With PBEsol ΔSCF on r²SCAN+rVV10 geometries, we obtain for a surface O atom (bonded to 2 H and Hf; donating an H bond to Cl; 0.2 Å above the adsorbate-free surface's top heavy atom) beside reacted Si2Cl6 (split into Cl5Si2 (on Hf and O) and Cl (on Hf)) on hydroxylated monoclinic HfO2 (-111) facet with 2.3 terminal OH and 2.3 μ-OH groups per nm² (coverage 0.76 × 10¹⁴ cm⁻²) (remark: its lab check passed, but had no case like this; other products may be lower) an O 1s binding energy (referenced to the vacuum level of the adsorbate-free surface, calibrated to one measured line) of 538.97 eV and an EB(O 1s) − EB(substrate O 1s) of 3.63 eV.

With HSE06 ΔSCF on r²SCAN+rVV10 geometries, we obtain for a surface O atom (bonded to H and Si, and to Al of the adsorbate; donating an H bond to O; 0.1 Å below the adsorbate-free surface's top heavy atom) beside intact adsorbed AlHMe2 on a-SiO2 functionalized with OH at 4.1 groups/nm² (coverage 0.69 × 10¹⁴ cm⁻²) (remark: its lab check passed, but had no case like this; one small patch, and a learned potential made the glass; the surface is metastable, as it has a lower form; at best metastable, as a reacted form is lower) an O 1s binding energy (referenced to the vacuum level of the adsorbate-free surface, calibrated to one measured line) of 538.88 eV and an EB(O 1s) − EB(substrate O 1s) of 0.71 eV.

Calculations on a surface O atom (bonded to 3 Al, and to Nb of the adsorbate; 0.1 Å below the adsorbate-free surface's top heavy atom; O-Al 1.82 to 1.99 Å, O-adsorbate Nb 2.17 Å) beside reacted NbCl5 (split into Cl4Nb (on Al and O) and Cl (on Al)) on bare α-Al2O3(0001) (coverage 0.73 per nm²) with HSE06 ΔSCF on r²SCAN+rVV10 geometries (remark: its lab check passed, but had no case like this; other products may be lower) yield an O 1s binding energy (referenced to the vacuum level of the adsorbate-free surface, calibrated to one measured line) of 536.40 eV and an EB(O 1s) − EB(substrate O 1s) of 1.16 eV.